Relaxed structures from a DFT study of Be on Al's site at the Al core of the 30° Shockley partial in AlAs (F-43m)

They can include metastable forms and reference structures, such as a clean host or a free molecule. Learned potentials proposed many of the starting structures, and made any amorphous part.

The defect in the dipole's cell (Al287As288Be, net moment 1 μB), relaxed in r2SCAN:
576
Lattice="21.4726 -19.6914 0.9582 20.3661 19.6914 -0.876 0 0 16.0645" pbc="T T T"
As 12.512 9.42 -0.377
Al 14.849 10.233 -0.255
Al 28.771 10.231 -0.314
As 17.217 6.143 -0.204
As 24.187 6.131 -0.173
Al 26.499 6.945 -0.228
Al 19.543 6.953 -0.171
As 19.513 9.41 -0.187
As 26.465 9.402 -0.234
Al 21.834 10.223 -0.182
As 14.875 12.696 -0.232
Al 17.208 13.512 -0.157
Al 24.148 13.498 -0.179
As 21.947 2.855 -0.089
Al 17.287 3.688 -0.136
Al 24.259 3.674 -0.113
As 21.834 12.682 -0.149
As 17.272 15.972 -0.071
As 24.169 15.957 -0.103
Al 15.239 0.417 0.04
Al 22.075 0.399 0.034
Al 19.605 16.806 -0.047
As 12.994 -0.461 0.126
Al 26.921 -2.858 0.234
Al 13.016 -2.925 0.28
As 29.343 -6.949 0.384
As 31.689 -3.592 0.376
Al 10.744 -6.311 0.464
Al 31.669 -6.074 0.476
As 10.779 -3.898 0.469
As 8.402 -7.017 0.591
Al 6.101 -2.902 0.709
Al 34.035 -2.782 0.816
As 6.148 -0.429 0.848
Al 3.907 0.444 0.954
As 41.273 -0.422 1.06
Al 38.971 0.41 1.12
As 34.115 -0.334 1.206
As 4.235 2.887 1.204
Al 6.595 3.687 1.271
As 6.654 6.148 1.373
Al 34.524 3.734 1.473
As 34.581 6.187 1.509
Al 8.999 6.937 1.554
Al 11.346 10.269 1.609
As 11.44 2.819 1.665
As 32.261 2.883 1.677
As 13.706 6.14 1.709
Al 29.958 7.002 1.655
As 29.94 9.449 1.675
As 9.596 -0.615 1.755
Al 13.764 3.681 1.785
Al 27.722 3.684 1.831
As 20.707 6.134 1.845
As 27.663 6.145 1.773
Al 23.025 6.947 1.835
Al 16.039 6.957 1.791
As 16.021 9.417 1.766
As 22.993 9.405 1.822
Al 18.35 10.23 1.819
Al 25.308 10.217 1.782
As 25.299 12.674 1.812
As 18.458 2.862 1.894
As 25.42 2.858 1.899
Al 20.778 3.677 1.907
As 18.364 12.69 1.853
Al 20.687 13.509 1.87
Al 23.057 16.803 1.932
As 23.263 -0.421 2.044
As 30.286 -0.343 2.024
Al 25.572 0.401 2.011
Be 32.253 0.685 1.992
As 20.738 15.97 1.954
As 16.307 -0.415 2.103
Al 11.786 0.404 2.054
Al 18.612 0.409 2.057
As 18.762 -16.818 2.201
Al 21.075 -15.986 2.165
As 21.145 -13.525 2.244
As 21.084 -3.691 2.183
Al 16.44 -2.872 2.211
Al 23.402 -2.875 2.186
Al 16.523 -12.697 2.304
Al 23.468 -12.704 2.254
As 16.53 -10.24 2.331
As 23.496 -10.242 2.282
Al 18.844 -9.423 2.285
Al 25.823 -9.423 2.326
As 18.824 -6.965 2.268
As 25.823 -6.959 2.299
Al 21.141 -6.148 2.251
As 14.141 -3.707 2.308
As 28.127 -3.663 2.277
Al 30.452 -2.78 2.318
Al 14.182 -6.167 2.35
Al 28.153 -6.127 2.368
Al 9.564 -3.017 2.396
As 30.496 -10.276 2.469
Al 11.895 -9.454 2.463
As 11.881 -7.005 2.495
As 32.839 -6.944 2.513
Al 7.241 -6.209 2.611
Al 35.18 -6.15 2.719
As 7.254 -3.757 2.666
Al 7.499 0.415 2.735
As 35.233 -3.687 2.796
Al 37.586 -2.881 2.9
As 2.837 -0.423 2.971
Al 0.544 0.419 3.028
As 37.786 -0.424 3.097
Al 35.481 0.398 3.145
As 7.818 2.825 3.264
As 35.677 2.866 3.433
Al 33.431 6.992 3.533
Al 10.188 3.593 3.606
Al 31.134 3.803 3.639
As 10.181 6.077 3.591
As 12.512 9.418 3.641
As 31.106 6.239 3.653
Al 12.511 6.943 3.695
Al 28.781 10.241 3.698
As 14.944 2.857 3.833
As 28.872 2.872 3.837
As 17.212 6.134 3.814
As 24.191 6.135 3.841
Al 19.539 6.949 3.847
Al 26.502 6.958 3.784
As 19.515 9.409 3.829
As 26.471 9.415 3.781
Al 14.846 10.24 3.761
Al 21.837 10.226 3.835
As 14.865 12.707 3.784
Al 24.163 13.508 3.837
As 21.948 2.857 3.924
Al 17.277 3.676 3.884
Al 24.256 3.677 3.899
As 21.846 12.688 3.867
Al 17.2 13.515 3.861
As 24.217 15.973 3.911
As 26.703 -0.42 4.05
Al 22.099 0.403 4.04
Al 29 0.402 3.966
As 17.254 15.975 3.951
Al 19.585 16.804 3.972
As 19.799 -0.419 4.057
Al 15.085 0.409 4.078
As 22.221 -16.811 4.168
Al 17.609 -15.99 4.223
Al 24.551 -15.982 4.178
As 17.61 -3.696 4.215
As 24.582 -3.694 4.216
Al 19.917 -2.874 4.182
Al 26.907 -2.867 4.248
As 12.747 -0.429 4.191
As 17.67 -13.526 4.297
As 24.626 -13.522 4.265
Al 19.984 -12.704 4.26
Al 26.959 -12.707 4.329
As 20.003 -10.242 4.29
As 26.996 -10.242 4.347
Al 15.375 -9.431 4.35
Al 22.323 -9.425 4.286
As 15.355 -6.977 4.342
As 22.31 -6.966 4.268
Al 17.664 -6.153 4.278
Al 24.635 -6.151 4.292
Al 12.958 -2.884 4.301
As 13.069 -10.257 4.439
As 29.345 -6.947 4.4
As 31.704 -3.6 4.386
Al 29.33 -9.423 4.452
Al 10.69 -6.151 4.488
Al 31.675 -6.085 4.49
As 10.645 -3.659 4.5
As 8.395 -6.996 4.607
Al 6.174 -2.901 4.721
Al 34.07 -2.857 4.807
As 6.434 -0.434 4.815
Al 4.091 0.412 4.941
Al 32.217 0.671 4.914
As 41.197 -0.422 5.085
Al 38.897 0.415 5.146
As 34.363 -0.426 5.177
As 4.266 2.87 5.211
Al 6.613 3.677 5.27
As 6.663 6.141 5.377
Al 34.57 3.751 5.457
As 34.589 6.2 5.524
As 32.27 2.999 5.63
Al 9.004 6.937 5.563
Al 11.347 10.268 5.625
As 11.396 2.789 5.706
As 13.695 6.122 5.73
Al 29.953 7.003 5.68
As 29.938 9.45 5.693
Al 13.741 3.656 5.811
Al 27.705 3.693 5.828
As 27.656 6.151 5.788
Al 16.031 6.948 5.806
As 16.017 9.41 5.778
As 22.992 9.402 5.839
Al 18.348 10.226 5.833
Al 25.307 10.212 5.8
As 25.294 12.668 5.835
As 18.464 2.862 5.908
As 25.408 2.859 5.914
Al 20.782 3.676 5.923
As 20.71 6.133 5.86
Al 23.027 6.945 5.85
As 18.364 12.688 5.863
Al 20.688 13.509 5.881
Al 23.062 16.808 5.933
As 30.25 -0.373 5.978
Al 18.626 0.408 6.041
Al 25.538 0.403 6.04
As 20.743 15.97 5.958
As 16.328 -0.422 6.056
As 23.239 -0.424 6.071
As 18.744 -16.816 6.22
Al 21.062 -15.985 6.184
As 21.08 -3.693 6.205
Al 16.44 -2.878 6.21
Al 23.397 -2.877 6.205
As 21.138 -13.525 6.261
Al 16.53 -12.689 6.319
Al 23.46 -12.7 6.271
As 23.492 -10.239 6.298
Al 18.845 -9.421 6.304
Al 25.821 -9.424 6.344
As 18.823 -6.964 6.29
As 25.821 -6.961 6.315
Al 14.186 -6.173 6.349
Al 21.14 -6.15 6.27
As 14.142 -3.715 6.285
As 28.124 -3.669 6.289
Al 30.455 -2.809 6.324
Al 11.658 0.39 6.274
As 16.532 -10.234 6.352
Al 11.894 -9.459 6.446
As 11.883 -7.011 6.442
Al 28.152 -6.134 6.385
As 30.497 -10.277 6.482
As 32.837 -6.946 6.533
Al 7.236 -6.221 6.64
Al 9.537 -3.014 6.633
Al 35.176 -6.148 6.746
As 7.231 -3.774 6.721
As 35.219 -3.682 6.842
Al 37.572 -2.875 6.926
As 2.863 -0.416 6.914
Al 0.561 0.419 6.992
Al 7.366 0.439 6.958
As 37.727 -0.412 7.147
As 9.54 -0.607 7.256
Al 35.419 0.445 7.26
As 7.779 2.859 7.302
As 35.651 2.896 7.462
Al 10.165 3.611 7.636
As 10.173 6.089 7.61
Al 33.426 7 7.552
Al 31.116 3.748 7.666
As 31.113 6.201 7.664
Al 12.508 6.945 7.711
As 12.512 9.42 7.657
Al 28.772 10.228 7.717
As 14.968 2.859 7.846
As 28.848 2.884 7.838
As 17.218 6.143 7.829
Al 26.499 6.946 7.807
As 19.513 9.41 7.846
As 26.466 9.402 7.8
Al 14.849 10.235 7.776
As 14.873 12.7 7.797
Al 29.021 0.438 7.943
As 21.947 2.854 7.945
Al 17.288 3.688 7.897
Al 24.258 3.673 7.922
As 24.187 6.13 7.861
Al 19.543 6.952 7.862
Al 21.835 10.223 7.851
As 21.833 12.682 7.884
Al 17.207 13.514 7.873
Al 24.148 13.497 7.854
As 24.169 15.957 7.929
As 26.725 -0.415 8.044
As 17.269 15.975 7.958
Al 19.603 16.807 7.983
As 19.764 -0.416 8.082
Al 15.241 0.416 8.073
Al 22.075 0.398 8.066
As 22.227 -16.813 8.174
Al 17.6 -15.989 8.245
Al 24.558 -15.986 8.182
As 17.592 -3.69 8.233
As 24.585 -3.692 8.231
Al 19.904 -2.872 8.199
As 12.995 -0.461 8.16
As 17.668 -13.526 8.315
As 24.628 -13.526 8.272
Al 19.982 -12.705 8.278
Al 26.964 -12.719 8.339
As 20.004 -10.244 8.307
Al 22.324 -9.426 8.304
As 22.312 -6.967 8.284
Al 24.636 -6.151 8.308
Al 17.652 -6.149 8.296
Al 13.017 -2.925 8.313
Al 26.909 -2.865 8.262
As 26.996 -10.251 8.361
Al 15.364 -9.426 8.368
As 15.339 -6.968 8.361
As 29.341 -6.954 8.418
As 31.69 -3.6 8.409
As 13.049 -10.235 8.456
Al 29.33 -9.429 8.467
Al 10.745 -6.312 8.496
Al 31.67 -6.085 8.508
As 10.78 -3.899 8.502
As 8.403 -7.02 8.624
Al 6.101 -2.903 8.742
Al 34.044 -2.817 8.851
As 6.146 -0.429 8.88
Al 3.906 0.443 8.985
As 41.26 -0.42 9.084
Al 38.955 0.412 9.14
As 34.2 -0.372 9.237
As 4.235 2.886 9.237
Al 6.595 3.687 9.303
As 6.653 6.147 9.405
Al 34.54 3.749 9.504
As 34.584 6.198 9.542
Al 8.999 6.936 9.587
Al 11.346 10.267 9.642
As 11.44 2.819 9.697
As 32.234 3.017 9.668
As 13.707 6.14 9.742
Al 29.959 6.999 9.691
As 29.941 9.446 9.708
As 9.596 -0.616 9.789
Al 13.764 3.681 9.818
As 27.665 6.141 9.807
Al 16.039 6.958 9.823
As 16.02 9.419 9.797
Al 25.309 10.216 9.817
As 25.299 12.673 9.846
As 18.461 2.862 9.928
As 25.423 2.856 9.935
Al 20.781 3.676 9.943
Al 27.726 3.68 9.874
As 20.709 6.133 9.878
Al 23.028 6.945 9.87
As 22.994 9.404 9.856
Al 18.349 10.232 9.851
As 18.362 12.692 9.884
Al 20.685 13.511 9.902
As 30.078 -0.431 9.973
As 20.736 15.972 9.985
Al 23.055 16.804 9.964
As 16.311 -0.415 10.136
As 23.26 -0.423 10.079
Al 11.786 0.404 10.087
Al 18.616 0.409 10.092
Al 25.566 0.4 10.052
As 18.752 -16.818 10.231
Al 21.068 -15.988 10.195
As 21.082 -3.692 10.215
Al 16.441 -2.872 10.244
Al 23.4 -2.877 10.22
As 21.141 -13.528 10.276
Al 16.526 -12.691 10.337
Al 23.464 -12.709 10.286
As 23.49 -10.248 10.314
Al 18.845 -9.422 10.317
As 18.824 -6.964 10.301
As 25.811 -6.972 10.331
Al 21.14 -6.149 10.284
As 14.142 -3.707 10.341
As 28.098 -3.692 10.309
Al 30.42 -2.834 10.347
Al 32.212 0.666 10.342
As 16.531 -10.235 10.363
Al 25.818 -9.432 10.358
Al 14.182 -6.168 10.383
Al 28.14 -6.149 10.402
Al 9.565 -3.018 10.428
As 30.495 -10.277 10.502
Al 11.896 -9.456 10.496
As 11.882 -7.006 10.528
As 32.838 -6.946 10.548
Al 7.242 -6.212 10.645
As 7.255 -3.76 10.699
Al 35.182 -6.155 10.756
As 35.237 -3.695 10.84
Al 7.498 0.414 10.767
Al 37.59 -2.884 10.935
As 2.832 -0.422 11.001
As 37.813 -0.43 11.135
Al 0.536 0.419 11.056
Al 35.512 0.376 11.23
As 7.818 2.824 11.297
As 35.662 2.857 11.47
Al 10.188 3.593 11.638
As 10.181 6.077 11.624
Al 33.434 6.993 11.573
Al 31.147 3.817 11.72
As 31.106 6.251 11.697
Al 12.511 6.943 11.727
As 12.512 9.419 11.674
Al 28.784 10.234 11.735
As 17.212 6.135 11.845
Al 26.508 6.953 11.822
As 26.474 9.411 11.815
Al 14.846 10.239 11.795
As 14.865 12.704 11.821
As 14.944 2.857 11.866
As 28.892 2.856 11.87
Al 17.277 3.676 11.917
Al 24.265 3.674 11.939
As 24.196 6.133 11.876
Al 19.539 6.95 11.878
As 19.514 9.41 11.86
Al 21.837 10.227 11.866
As 21.845 12.689 11.898
Al 17.199 13.514 11.895
Al 24.163 13.508 11.869
As 24.216 15.974 11.942
Al 29.002 0.38 12.028
As 21.955 2.857 11.96
As 17.254 15.974 11.987
Al 19.584 16.805 12.006
As 19.806 -0.418 12.094
As 26.697 -0.423 12.094
Al 15.086 0.409 12.11
Al 22.109 0.402 12.082
As 22.217 -16.811 12.198
Al 24.548 -15.983 12.209
As 17.611 -3.695 12.248
As 24.577 -3.697 12.25
Al 19.919 -2.874 12.216
As 12.748 -0.429 12.223
Al 17.597 -15.995 12.257
As 17.668 -13.53 12.329
As 24.625 -13.524 12.297
Al 19.982 -12.707 12.293
As 20.001 -10.245 12.322
Al 22.322 -9.427 12.319
As 22.307 -6.968 12.3
Al 17.665 -6.152 12.311
Al 24.632 -6.154 12.325
Al 12.958 -2.884 12.334
Al 26.901 -2.871 12.287
Al 26.958 -12.708 12.362
As 26.995 -10.243 12.379
Al 15.376 -9.43 12.384
As 15.356 -6.975 12.375
As 29.345 -6.948 12.433
As 31.705 -3.588 12.418
As 13.071 -10.255 12.473
Al 29.331 -9.423 12.485
Al 10.69 -6.152 12.52
Al 31.675 -6.076 12.522
As 10.646 -3.66 12.533
As 8.397 -7.001 12.641
Al 6.173 -2.901 12.752
As 6.431 -0.434 12.846
Al 34.084 -2.848 12.857
Al 32.288 0.664 12.936
Al 4.088 0.413 12.971
As 41.204 -0.422 13.121
Al 38.906 0.414 13.192
As 4.264 2.87 13.242
As 34.43 -0.442 13.279
Al 6.612 3.677 13.302
As 6.662 6.141 13.409
Al 34.569 3.749 13.51
As 34.595 6.199 13.562
Al 9.003 6.938 13.596
As 11.396 2.789 13.738
As 32.282 2.994 13.702
Al 29.959 6.997 13.732
As 29.941 9.445 13.733
Al 11.346 10.272 13.657
Al 13.74 3.656 13.843
As 13.694 6.121 13.762
As 27.664 6.14 13.824
Al 16.03 6.947 13.838
As 16.018 9.409 13.811
Al 25.307 10.212 13.831
As 18.465 2.862 13.94
Al 27.73 3.678 13.87
As 20.71 6.133 13.892
Al 23.028 6.945 13.882
As 22.992 9.403 13.87
Al 18.348 10.226 13.866
As 18.365 12.687 13.896
As 25.293 12.668 13.866
Al 20.688 13.509 13.913
As 30.29 -0.358 14.03
As 25.425 2.856 13.952
Al 20.783 3.676 13.955
As 20.743 15.97 13.991
Al 23.062 16.808 13.965
As 16.328 -0.421 14.088
As 23.258 -0.421 14.115
Al 18.627 0.408 14.073
Al 25.565 0.401 14.098
Al 21.059 -15.986 14.215
As 21.083 -3.691 14.239
Al 16.441 -2.877 14.243
Al 23.401 -2.876 14.242
As 18.741 -16.816 14.252
As 21.138 -13.525 14.293
Al 23.46 -12.7 14.303
As 23.492 -10.239 14.331
Al 18.847 -9.42 14.337
As 18.824 -6.962 14.323
As 25.822 -6.96 14.347
Al 21.141 -6.148 14.304
As 14.142 -3.715 14.318
As 28.127 -3.667 14.321
Al 11.657 0.39 14.305
Al 16.533 -12.688 14.354
As 16.534 -10.232 14.385
Al 25.821 -9.423 14.377
Al 14.186 -6.173 14.382
Al 28.152 -6.13 14.416
Al 30.456 -2.791 14.36
As 30.497 -10.276 14.515
Al 11.895 -9.46 14.48
As 11.884 -7.012 14.475
As 32.835 -6.941 14.565
Al 7.236 -6.221 14.671
Al 9.536 -3.014 14.665
Al 35.177 -6.148 14.785
As 7.231 -3.773 14.752
As 35.221 -3.688 14.889
As 2.866 -0.415 14.948
Al 37.573 -2.875 14.964
Al 0.566 0.42 15.028
Al 7.365 0.439 14.989
As 37.753 -0.417 15.201
As 9.539 -0.606 15.287
Al 35.444 0.43 15.348
As 7.779 2.859 15.334
As 35.664 2.89 15.505
As 10.173 6.089 15.642
Al 33.428 7.001 15.587
Al 10.164 3.611 15.668
As 31.124 6.183 15.714
Al 12.507 6.946 15.743
Al 31.157 3.722 15.755
As 14.967 2.859 15.878
As 28.874 2.878 15.885
Al 29.109 0.431 16.041
As 19.764 -0.416 16.114
As 26.785 -0.406 16.1
As 22.227 -16.811 16.205
Al 24.558 -15.984 16.213
Al 19.904 -2.871 16.232
Al 17.604 -15.988 16.283
As 17.672 -13.525 16.349
As 24.629 -13.524 16.304
Al 19.985 -12.703 16.312
As 20.007 -10.242 16.339
Al 22.327 -9.423 16.337
As 22.316 -6.963 16.317
Al 17.653 -6.149 16.329
Al 24.641 -6.145 16.341
As 17.592 -3.69 16.265
As 24.595 -3.686 16.265
Al 26.965 -12.716 16.371
As 26.997 -10.248 16.393
Al 15.365 -9.426 16.401
As 15.34 -6.968 16.394
As 13.05 -10.234 16.489
Al 29.33 -9.425 16.5
